Computed values

1. W$_{2}$GdRbO$_{8}$ (#15): r²SCAN average atomic basin volume of rubidium from Bader analysis 22.8 Å3, average atomic basin volume of gadolinium from Bader analysis 14.2 Å3, average atomic basin volume of tungsten from Bader analysis 9.2 Å3, average atomic basin volume of oxygen from Bader analysis 13.5 Å3
2. Pd$_{3}$Sr$_{2}$Ba$_{2}$ (#12): r²SCAN average atomic basin volume of barium from Bader analysis 31.0 Å3, average atomic basin volume of strontium from Bader analysis 25.6 Å3, average atomic basin volume of palladium from Bader analysis 40.3 Å3
3. CuPd$_{6}$Nb (#123): r²SCAN average atomic basin volume of niobium from Bader analysis 12.4 Å3, average atomic basin volume of palladium from Bader analysis 15.6 Å3, average atomic basin volume of copper from Bader analysis 11.7 Å3
4. Sn$_{5}$In$_{7}$ (#25): r²SCAN average atomic basin volume of indium from Bader analysis 26.1 Å3, average atomic basin volume of tin from Bader analysis 28.0 Å3
5. Sc3Ga5 (Cmcm): r²SCAN average atomic basin volume of scandium from Bader analysis 11.9 Å3, average atomic basin volume of gallium from Bader analysis 21.7 Å3
6. τ-Co$_{23}$B$_{6}$: r²SCAN average atomic basin volume of cobalt from Bader analysis 10.2 Å3, average atomic basin volume of boron from Bader analysis 7.4 Å3
7. YIr4Si2 (P42/mnm): r²SCAN average atomic basin volume of yttrium from Bader analysis 14.0 Å3, average atomic basin volume of iridium from Bader analysis 18.8 Å3, average atomic basin volume of silicon from Bader analysis 10.2 Å3
8. BiPt$_{4}$Sr (#216): r²SCAN average atomic basin volume of strontium from Bader analysis 15.7 Å3, average atomic basin volume of platinum from Bader analysis 19.7 Å3, average atomic basin volume of bismuth from Bader analysis 22.2 Å3
9. In$_{4}$ScLa$_{3}$ (#123): r²SCAN average atomic basin volume of lanthanum from Bader analysis 26.1 Å3, average atomic basin volume of scandium from Bader analysis 14.0 Å3, average atomic basin volume of indium from Bader analysis 34.2 Å3
10. A-site-ordered perovskite Ru$_{4}$Cu$_{3}$NdO$_{12}$: r2SCAN+U average atomic basin volume of neodymium from Bader analysis 14.6 Å3, average atomic basin volume of copper from Bader analysis 9.9 Å3, average atomic basin volume of ruthenium from Bader analysis 10.6 Å3, average atomic basin volume of oxygen from Bader analysis 10.2 Å3
11. SrInSi (C2/m): r²SCAN average atomic basin volume of strontium from Bader analysis 20.4 Å3, average atomic basin volume of indium from Bader analysis 31.5 Å3, average atomic basin volume of silicon from Bader analysis 27.2 Å3
12. Mg(HF)2(AsF6)2 (P-1): r2SCAN+rVV10 average atomic basin volume of magnesium from Bader analysis 4.6 Å3, average atomic basin volume of arsenic from Bader analysis 5.1 Å3, average atomic basin volume of hydrogen from Bader analysis 0.9 Å3, average atomic basin volume of fluorine from Bader analysis 14.4 Å3
13. C$_{6}$H$_{16}$CaN$_{14}$O$_{10}$ (#2): r2SCAN+rVV10 average atomic basin volume of calcium from Bader analysis 12.1 Å3, average atomic basin volume of carbon from Bader analysis 6.2 Å3, average atomic basin volume of oxygen from Bader analysis 18.9 Å3, average atomic basin volume of nitrogen from Bader analysis 14.0 Å3, average atomic basin volume of hydrogen from Bader analysis 1.9 Å3
14. Zn$_{2}$PdTa (#123): r²SCAN average atomic basin volume of tantalum from Bader analysis 16.9 Å3, average atomic basin volume of palladium from Bader analysis 16.6 Å3, average atomic basin volume of zinc from Bader analysis 12.9 Å3
15. AlAuCuZr (#186): r²SCAN average atomic basin volume of zirconium from Bader analysis 14.3 Å3, average atomic basin volume of copper from Bader analysis 16.6 Å3, average atomic basin volume of gold from Bader analysis 26.4 Å3, average atomic basin volume of aluminum from Bader analysis 10.4 Å3
16. CaPbF6 (Fm-3m): r²SCAN average atomic basin volume of calcium from Bader analysis 12.0 Å3, average atomic basin volume of lead from Bader analysis 12.8 Å3, average atomic basin volume of fluorine from Bader analysis 17.8 Å3
17. CuAg$_{2}$F$_{6}$ (#14): r2SCAN+U average atomic basin volume of silver from Bader analysis 15.6 Å3, average atomic basin volume of copper from Bader analysis 9.6 Å3, average atomic basin volume of fluorine from Bader analysis 13.8 Å3
18. Pt$_{2}$IrFe$_{2}$ (#71): r²SCAN average atomic basin volume of iron from Bader analysis 9.6 Å3, average atomic basin volume of iridium from Bader analysis 17.4 Å3, average atomic basin volume of platinum from Bader analysis 16.9 Å3
19. NaCuCdF6 (P-31c): r²SCAN average atomic basin volume of sodium from Bader analysis 8.5 Å3, average atomic basin volume of copper from Bader analysis 7.0 Å3, average atomic basin volume of cadmium from Bader analysis 15.0 Å3, average atomic basin volume of fluorine from Bader analysis 14.8 Å3
20. Tl2CdSnSe4 (I-42m): r2SCAN+rVV10 average atomic basin volume of thallium from Bader analysis 27.9 Å3, average atomic basin volume of cadmium from Bader analysis 20.3 Å3, average atomic basin volume of tin from Bader analysis 19.7 Å3, average atomic basin volume of selenium from Bader analysis 31.8 Å3
21. Tl4CdBr6 (P4/mnc): r2SCAN+rVV10 average atomic basin volume of thallium from Bader analysis 29.6 Å3, average atomic basin volume of cadmium from Bader analysis 16.8 Å3, average atomic basin volume of bromine from Bader analysis 34.3 Å3
22. UCu$_{2}$Na$_{2}$Te$_{4}$ (#12): r2SCAN+rVV10 average atomic basin volume of sodium from Bader analysis 10.5 Å3, average atomic basin volume of copper from Bader analysis 15.5 Å3, average atomic basin volume of uranium from Bader analysis 22.1 Å3, average atomic basin volume of tellurium from Bader analysis 42.0 Å3
23. InPd$_{6}$Sr$_{2}$P (#59): r²SCAN average atomic basin volume of strontium from Bader analysis 19.0 Å3, average atomic basin volume of palladium from Bader analysis 22.3 Å3, average atomic basin volume of indium from Bader analysis 21.8 Å3, average atomic basin volume of phosphorus from Bader analysis 14.8 Å3
24. MnV2Br6 (C2/m): r2SCAN+U+rVV10 average atomic basin volume of manganese from Bader analysis 12.0 Å3, average atomic basin volume of vanadium from Bader analysis 12.1 Å3, average atomic basin volume of bromine from Bader analysis 33.0 Å3